Computed values

At the PET-OMAD-S (machine-learned potential) level, KBr₂ [No. 12] shows a volume per atom of 39.2 A^3/atom.